Calculations on the recoil ejection of AlBr2 from the surface of clean Al(111) + 10.9 Br/nm² (outward normal recoil of the entire AlBr2 group, E = 1.834 eV (2 Al-Br bonds to the substrate, Al depth 2.06 Å from the topmost atom), 0.83 nm² lateral cell, 0 K, 1 trajectory, ejected fragment = kicked atoms + ligands carried along − any that split off) with r²SCAN molecular dynamics (remark: may be off, as the trajectory didn't conserve energy well) yield a sphere-integrated spin magnetization of the escaping fragment at 1441.51 fs of 0.00 μB and a sphere-integrated spin magnetization of the escaping fragment at 1558.38 fs of 0.00 μB.
Calculations on the recoil ejection of HfF from the surface of reconstructed clean m-HfO2(001) surface, subsequently with O exchanged for 2 F (0.9 per nm²) (18.98 eV recoil along the outward surface normal applied to HfF as a unit, bridging ligands included, 5 Hf-O and 1 F-Hf surface bonds, Hf 1.20 Å beneath the topmost atom, 1.06 nm² supercell, T = 0 K, single MD trajectory, fragment taken as the kicked atoms with any ligands carried along, less any that detached) with r²SCAN molecular dynamics yield a sphere-integrated spin magnetization of the escaping fragment at 13.65 fs of 0.00 μB, a sphere-integrated spin magnetization of the escaping fragment at 24.95 fs of 0.00 μB, a sphere-integrated spin magnetization of the escaping fragment at 39.68 fs of 0.00 μB, a sphere-integrated spin magnetization of the escaping fragment at 55.91 fs of 0.00 μB, a sphere-integrated spin magnetization of the escaping fragment at 73.56 fs of 0.00 μB and a sphere-integrated spin magnetization of the escaping fragment at 95.94 fs of 0.00 μB.
With r²SCAN molecular dynamics, we obtain for the recoil ejection of GaF from the surface of rearranged form of fluorinated β-Ga2O3(010), with terminal F and bridging F (E_kick = 14.49 eV away from the surface along its normal, on GaF as a whole incl. bridging ligands, single run, 2 Ga-O, 3 Ga-F and 1 F-Ga anchoring bonds, Ga 1.57 Å below the topmost atom, 1.37 nm² cell, 0 K, fragment tracked as kicked atoms with attached ligands, dissociated ones removed) a sphere-integrated spin magnetization of the escaping fragment at 9.47 fs of 0.00 μB, a sphere-integrated spin magnetization of the escaping fragment at 20.1 fs of 0.00 μB, a sphere-integrated spin magnetization of the escaping fragment at 32.06 fs of 0.00 μB, a sphere-integrated spin magnetization of the escaping fragment at 44.54 fs of 0.00 μB, a sphere-integrated spin magnetization of the escaping fragment at 62.05 fs of 0.00 μB and a sphere-integrated spin magnetization of the escaping fragment at 83.26 fs of 0.00 μB.
With r²SCAN molecular dynamics, we obtain for the recoil ejection of Ge from the surface of clean rutile GeO2(110) surface (kick along the outward normal to the Ge atom, which has 6 Ge-O bonds to the surface and lies 1.09 Å below the highest atom, 1.07 nm² cell at 0 K, one trajectory after a recoil of 9.053 eV, the departing fragment being the kicked atoms with any ligands that hung on them, less any that have broken away) (remark: may be off, as the trajectory didn't conserve energy well) a sphere-integrated spin magnetization of the escaping fragment at 10.76 fs of 0.00 μB, a sphere-integrated spin magnetization of the escaping fragment at 25.04 fs of 0.00 μB, a sphere-integrated spin magnetization of the escaping fragment at 42.11 fs of 0.00 μB, a sphere-integrated spin magnetization of the escaping fragment at 60.11 fs of 0.00 μB, a sphere-integrated spin magnetization of the escaping fragment at 87.11 fs of 0.00 μB and a sphere-integrated spin magnetization of the escaping fragment at 132.11 fs of 0.00 μB.